DFT results

At the HSE06-D3(BJ)//r2SCAN+rVV10 with a ωB97M-V cluster correction level, the etch step (*Ge)2(*GeH)Ge(OH) + HF(g) → (*Ge)2(*GeH)GeF + H2O(g) (HF replacing OH) on Ge(100)-(2×1), with one OH and one H on each dimer, and every OH on the same side of the row (at the Ge that starts bonded to O at 1.80, Ge at 2.44, Ge at 2.45 and Ge at 2.52 Å, whose 1.80 Å bond breaks, 1.28 nm² cell) (remark: r2SCAN+rVV10 missed its lab check on barriers) shows an activation energy from the adsorbed state of 0.61 eV, a saddle-point energy relative to the separated-reactant asymptote of -0.10 eV, an E(TS) − E(adsorbed products) of 0.69 eV and a maximum energy increase from any state to any later state along the reaction path, counting desorption of 0.61 eV.
According to HSE06-D3(BJ)//r2SCAN+rVV10 with a ωB97M-V cluster correction, the etch step (*O)3SiF + H2O(g) → (*O)2SiF(OH) + *OH (H2O breaking the Si-O back bond) on a-SiO₂ slab carrying 1.4 free OH per nm² of surface (Si site with initial bond lengths Si-F 1.58 Å and Si-O 1.63, 1.63, 1.65 Å, breaking the 1.65 Å bond, 1.45 nm² cell) (remark: r2SCAN+rVV10 missed its lab check on barriers; a higher saddle may lie on the way; one patch of a glass that a learned potential made; one site of one small amorphous model; the barrier may be largely the molecule's release from another site; the surface is metastable, as it has a lower form) has an activation energy from the adsorbed state of 1.40 eV, a saddle-point energy relative to the separated-reactant asymptote of 0.53 eV and a reverse activation barrier of 2.34 eV.
According to r2SCAN+rVV10, the etch step Cl(g) → Cl (on the site's own Si), with the surface's Si-Si parted (the first reaction of Cl• near the Si-Si dimer bond of (*Si)2(*SiF)SiF) on mono-F-terminated Si(100)-(2×1) (one F bonded to each dimer atom) (1.18 nm^2 surface supercell) (remark: this method missed its lab check on barriers; another bond may react more easily; no saddle was found; semilocal DFT tends to lower or remove radicals' barriers; the path was followed in a higher electronic state) has a ΔE‡ relative to the initial state of 0.00 eV.
At the HSE06-D3(BJ)//r2SCAN+rVV10 level, the reaction O-H* + SnCl2 → O-SnCl* + HCl (first ligand exchange) on hydroxylated rutile SnO2(110), with 4.7 terminal OH and 4.7 bridging OH per nm² (1.29 nm² cell) (remark: r2SCAN+rVV10 missed its lab check on barriers; a lower path may exist; other bonds change too; sensitive to the slab's thickness) shows an activation energy from the adsorbed state of 0.98 eV and an energetic span δE, max(Ej − Ei) with state j after state i, desorption included of 1.34 eV.
At the r2SCAN+rVV10 level, the etch step *AlF + *O + HF(g) + HF(g) → *AlF-F + *O-H + HF(g), where F is shared with Al (HF splitting its H-F bond over AlF and O, with a second HF as the proton's relay) on fluorinated α-Al2O3(1-102), with 8.2 terminal F and 8.2 bridging F per nm² (at a site with one Al that starts bonded to O at 1.83, O at 1.85, O at 1.88, O at 1.94, O at 2.00 and F at 1.93 Å, 1.22 nm² cell) (remark: not checked against measurements; a barrierless path may exist; a higher saddle may lie on the way; the barrier may be largely the molecule's release from another site; the saddle covers only a later part of the step; the surface is metastable, as it has a lower form) shows an activation energy from the adsorbed state of 2.48 eV and a saddle-point energy relative to the separated-reactant asymptote of 0.17 eV.
According to rev-vdW-DF2//r2SCAN+rVV10, the ligand transfer F* + TiBr4 → Br* + TiFBr3, which hands Br to a top Ga atom (originally bonded to 3 F and 2 O) on fluorinated β-phase Ga₂O₃(010) with 11.6 F per square nanometre (1.37 nm^2 surface supercell) (remark: r2SCAN+rVV10 missed its lab check on barriers; a higher saddle may lie on the way; the surface is metastable, as it has a lower form) has an activation energy from the adsorbed state of 0.51 eV, a saddle-point energy relative to the separated reactants of -0.71 eV and a reverse reaction barrier with the products still adsorbed of 0.35 eV.
At the rev-vdW-DF2//r2SCAN+rVV10 level, the etch step (*Ge)(*GeH)(*Si)Si(OH) + H2O(g) + H2O(g) → (*Ge)(*Si)Si(OH)2 + *GeH2 + H2O(g) (H2O breaking the Si-Ge dimer bond, with a second H2O as the proton's relay) on H-covered Si₀.₅Ge₀.₅(100) surface (2×1, 1 H on each dimer atom) (target Si bound before the step to O at 1.66 Å, another Si at 2.36 Å and two Ge neighbours at 2.40 and 2.46 Å, 2.46 Å bond severed, in-plane cell area 1.22 nm²) (remark: r2SCAN+rVV10 missed its lab check on barriers; one random arrangement of the alloy; the saddle may be that of another motion) shows an activation energy from the adsorbed state of 0.91 eV, a saddle-point energy relative to the separated-reactant asymptote of 0.06 eV and an E(TS) − E(adsorbed products) of 1.16 eV.
According to r2SCAN+rVV10, the etch step (*N)2(*NH)Si(SH) + HF(g) + H2O(g) → (*N)2(*NH)SiF + H2O(g) + H2S(g) (HF replacing SH, with H2O as the proton's relay) on β-Si₃N₄(0001) with a mixed termination of 6.0 NH₂ nm⁻² and 6.0 NH nm⁻² (supercell cross-section 1.50 nm²) (remark: this method missed its lab check on barriers; a barrierless path may exist; a higher saddle may lie on the way) has an activation energy from the adsorbed state of 1.98 eV.